DFT results

Formula; Symmetry; Case; Theory; Remark; Result
Mo3 Ti1; No. 225; -; BEEF-vdW; -; "density of states within about 0.2 eV of the Fermi level 0.831 states/eV per atom; mean Fermi velocity 5.516 10⁵ m/s"
Bi1 Cu1 Sn1; No. 166; at p = 6 GPa; DFT-HSE06; doubtful; density of states within about 0.2 eV of the Fermi level 0.325 states/eV per atom
Ag1 Al2 Cu3 Ir2; No. 160; ε_biax = +2% in the (0001) plane, all other strains zero; optB88-vdW; -; density of states within about 0.2 eV of the Fermi level 0.436 states/eV per atom
Cu3 Sb1 Se4; No. 121; [001] axis strained by +2%, remaining dimensions unchanged; optB88-vdW; -; density of states within about 0.2 eV of the Fermi level 0.331 states/eV per atom
Ni8 Si1; No. 139; -; DFT-r2SCAN; -; "density of states within about 0.2 eV of the Fermi level 0.869 states/eV per atom; spin polarisation near the Fermi level -54.92 %; shear modulus (Hill average) 99.29 GPa; Young's modulus (Hill average) 259.6 GPa; elastic constant C11 393.3 GPa; elastic constant C12 97.25 GPa"
PtSi; P63/mmc; on the lattice of PtGe; DFT (LDA); -; "density of states within about 0.2 eV of the Fermi level 0.377 states/eV per atom; mean Fermi velocity 8.495 10⁵ m/s"
L12 Pt3Sn; Pm-3m; -1% uniaxial strain along [111]; AM05; -; "density of states within about 0.2 eV of the Fermi level 0.305 states/eV per atom; mean Fermi velocity 3.093 10⁵ m/s; energy relative to the unstrained cell 1.102 meV/atom; uniaxial stress, positive in tension -2.214 GPa"
Se3 Ti2; No. 166; -; DFT-r2SCAN; -; density of states within about 0.2 eV of the Fermi level 0.832 states/eV per atom
Co1 Mn2 Ni3 Pt2; No. 38; -; DFT-PBEsol; -; "density of states within about 0.2 eV of the Fermi level 1.032 states/eV per atom; spin polarisation near the Fermi level 19.00 %; largest spin moment on one atom 3.084 μB"
Al3 Cu1 Pt4; No. 10; -; vdW-DF-cx; -; density of states within about 0.2 eV of the Fermi level 0.319 states/eV per atom
Co3 Fe3 Mn1 Pt1; No. 25; (010) in-plane biaxial strain of +2.4%; DFT-PBEsol; -; "density of states within about 0.2 eV of the Fermi level 0.875 states/eV per atom; spin polarisation near the Fermi level -8.83 %; largest spin moment on one atom 2.775 μB; energy relative to the unstrained cell 14.77 meV/atom; mean in-plane stress, positive in tension 8.018 GPa"
Na3 Sb1 Te4; No. 65; -; DFT-HSE06; -; density of states within about 0.2 eV of the Fermi level 0.192 states/eV per atom